{"formula": "CsKMg2F6", "sg": "Fm-3m", "case": "compare: mixture", "xc": "BEEF-vdW", "energy of formation ΔEf at the BEEF-vdW level [eV/atom]": -3.354, "BEEF-vdW ensemble standard deviation of the formation energy [eV/atom]": 0.269, "spread of ΔE = E − E(competing-phase mixture) [meV/atom]": 28, "fraction of the ensemble in which it is lower in energy than the mixture of competing phases [%]": 4}
{"formula": "SrIn₃", "sg": "P6₃/mmc", "case": "compare: mixture", "xc": "BEEF-vdW", "energy of formation ΔEf at the BEEF-vdW level [eV/atom]": -0.330, "BEEF-vdW ensemble standard deviation of the formation energy [eV/atom]": 0.060, "spread of ΔE = E − E(competing-phase mixture) [meV/atom]": 47, "fraction of the ensemble in which it is lower in energy than the mixture of competing phases [%]": 65}
{"formula": "Ta5AlC4", "sg": "R-3m", "case": "compare: mixture", "xc": "BEEF-vdW", "energy of formation ΔEf at the BEEF-vdW level [eV/atom]": -0.513, "BEEF-vdW ensemble standard deviation of the formation energy [eV/atom]": 0.165, "spread of ΔE = E − E(competing-phase mixture) [meV/atom]": 8, "fraction of the ensemble in which it is lower in energy than the mixture of competing phases [%]": 0.0}